{"formula": "methyl-terminated amorphous SiO2 with residual OH (2.8 Si-CH3 and 1.4 OH per nm²), a model of SiOCH", "case": "reaction O-H* + Ta(NMe2)5 → O-Ta(NMe2)4* + HNMe2 (Ta(NMe2)5 = pentakis(dimethylamido)tantalum) at a full inhibitor layer of acetic acid (bound by AcOH + OH* → C2H3O2* + H2O; 0.7 per nm²), 1.45 nm² cell", "xc": "rev-vdW-DF2//r2SCAN+rVV10", "remark": "not checked against measurements; one patch of a glass that a learned potential made; the slab may have a lower form", "energy of the transition state with respect to the separated reactants [eV]": 0.31, "barrier height measured from the adsorbed state [eV]": 0.88, "inhibitor-induced shift in transition-state energy (inhibited minus uninhibited surface, each at its best site) [eV]": 1.11, "energy of the adsorbed products relative to the separated reactants [eV]": -0.84, "reaction energy between isolated reactants and isolated products [eV]": -0.68}